Within DFT-r2SCAN, Pb₃GeS₄ (Pm) is found to have a density of 6.66 g/cm³, an energy above competing phases of 54 meV/atom and a cohesive energy of 3.54 eV/atom. Ca3PdO4 (Cmce) was studied in r²SCAN+rVV10, where its density equals 4.63 g/cm³ and its cohesive energy equals 5.40 eV/atom. SnTa₂O₆ (P-31m) was studied in DFT-r2SCAN, where its density equals 7.56 g/cm³, its energy above competing phases equals 96 meV/atom and its cohesive energy equals 6.67 eV/atom. cubic boron nitride was studied in DFT-r2SCAN, where its density equals 3.50 g/cm³ and its energy above competing phases equals 72 meV/atom. Measurements on it find a density of 3.49 g/cm³ (zincblende, ceramic, sintered compact). Ge₂Te₃ (R-3m) was studied in DFT-PBEsol, where its density equals 6.70 g/cm³, its energy above competing phases equals 34 meV/atom and its states at Fermi level equals 0.54 per eV per atom. Within r²SCAN+rVV10, La3SbTe2 (Immm) is found to have a density of 6.43 g/cm³, an energy above competing phases of -2 meV/atom, a cohesive energy of 5.16 eV/atom and a states at Fermi level of 0.53 per eV per atom. Ta₂O₃ (R-3) was studied in DFT-r2SCAN, where its density equals 10.00 g/cm³, its energy above competing phases equals 17 meV/atom and its cohesive energy equals 7.48 eV/atom. delafossite CuCoO₂ (no spin) was studied in r²SCAN+U, where its density equals 6.51 g/cm³. Be₅ZnAs₂Se₃ (I-4m2) was studied in r²SCAN+rVV10, where its density equals 4.49 g/cm³, its energy above competing phases equals 62 meV/atom and its cohesive energy equals 3.75 eV/atom. Within r²SCAN+U, Ta₃V₅O₂₀ (P4) is found to have a density of 5.22 g/cm³ and an energy above competing phases of 35 meV/atom. BaIrP (P2₁3) was studied in r²SCAN+rVV10, where its density equals 8.81 g/cm³, its energy above competing phases equals -132 meV/atom, its cohesive energy equals 5.52 eV/atom and its states at Fermi level equals 0.28 per eV per atom. NaYCd₂Te₂Se₂ (P-3m1) was studied in r²SCAN+rVV10, where its density equals 5.15 g/cm³, its energy above competing phases equals 78 meV/atom and its cohesive energy equals 3.50 eV/atom. KNbTe₂ (P2₁/m) was studied in r²SCAN+rVV10, where its density equals 5.73 g/cm³, its energy above competing phases equals 51 meV/atom, its cohesive energy equals 3.95 eV/atom and its states at Fermi level equals 0.29 per eV per atom. Within r²SCAN+U, Y₂Cu₂O₅ (Pnma) is found to have a density of 5.16 g/cm³ and an energy above competing phases of 49 meV/atom. BaLaScZrO₆ (P2₁) was studied in DFT-r2SCAN, where its density equals 6.00 g/cm³, its energy above competing phases equals 23 meV/atom and its cohesive energy equals 6.96 eV/atom. HgZnBe₂Te₄ (Pc) was studied in r²SCAN+rVV10, where its density equals 6.25 g/cm³, its energy above competing phases equals 15 meV/atom and its cohesive energy equals 2.90 eV/atom. Mn₂Ge (P-3m1) was studied in DFT-r2SCAN, where its density equals 6.82 g/cm³, its energy above competing phases equals 98 meV/atom and its states at Fermi level equals 0.33 per eV per atom. Sc₇Si₁₂ (P6/m) was studied in DFT-PBEsol, where its density equals 3.42 g/cm³ and its states at Fermi level equals 0.37 per eV per atom. Within DFT-r2SCAN, Y2Zr4O11 (Cm) is found to have a density of 5.75 g/cm³, an energy above competing phases of -9 meV/atom and a cohesive energy of 7.47 eV/atom. Measurements on Zr0.8Y0.4O2.2 (alloy, cubic, Fm-3m) find a density of 5.75 g/cm³ (single crystal, 298 K). zirconium silicon telluride (P4/nmm) was studied in r²SCAN+rVV10, where its density equals 6.12 g/cm³, its energy above competing phases equals -46 meV/atom, its cohesive energy equals 5.35 eV/atom and its states at Fermi level equals 0.21 per eV per atom. When it is measured, the density is 6.309 g/cm³ (tetragonal, X-ray density from lattice parameters). Within r²SCAN+D4, Y₂TaC₂ (P-3m1) is found to have a density of 7.52 g/cm³, an energy above competing phases of 20 meV/atom and a states at Fermi level of 0.43 per eV per atom. Cs2TlNiO3 (P-1) was studied in r²SCAN+U, where its density equals 5.83 g/cm³ and its energy above competing phases equals 61 meV/atom. IrBeB₃ (Pmn2₁) was studied in DFT-r2SCAN, where its density equals 9.37 g/cm³ and its cohesive energy equals 6.06 eV/atom. Within r²SCAN+rVV10, Ba3O2 (P4/nmm) is found to have a density of 5.42 g/cm³, an energy above competing phases of 66 meV/atom, a cohesive energy of 4.67 eV/atom and a states at Fermi level of 0.39 per eV per atom.